Calculated properties

zirconium nitride (space group Fm3̄m, cubic), in tension along [110], other stresses relaxed by r²SCAN => smallest Christoffel matrix eigenvalue ρv² over all directions at 15% tensile strain 56.2 GPa, smallest Christoffel matrix eigenvalue ρv² over all directions at 20% tensile strain 18.9 GPa
monoclinic zirconia (space group P2₁/c, monoclinic), chlorine-niobium pair (Cl_O–Nb_Zr), charge -1, spin 1/2, on the O site with 3 Zr at a mean 2.09 Å, about C1 symmetry, nucleus: Cl with 1 Nb at 2.39 Å, 2 Zr at 2.45 to 2.61 Å and 3 O at 2.64 to 2.72 Å, part of the defect, 2.39 Å from the atom with the most spin by DD-PBE0 on HSE06 geometries (remark: the isotropic part lacks core polarization) => Fermi contact term for ³⁵Cl -0.51 MHz, axial part b of the chlorine-35 hyperfine interaction (where A∥ = a + 2b) -1.02 MHz